Simulation summary

With r2SCAN+rVV10, we obtain for a full inhibitor layer of butylamine (bound by BuNH2 → C4H10N* + ½ H2) on bare Ru(0001) (1.57 nm² cell, 2.5 molecules per nm²) a ⟨d(C–Ru)⟩ for bonds to the surface of 2.17 angstrom, a ⟨d(N–Ru)⟩ for bonds to the surface of 2.19 angstrom, a mean Bader charge summed over the atoms of a molecule's largest adsorbed fragment of -0.27 e and a Δμ per cell vs. the uninhibited surface (positive for positive end outward) of 1.83 e Å.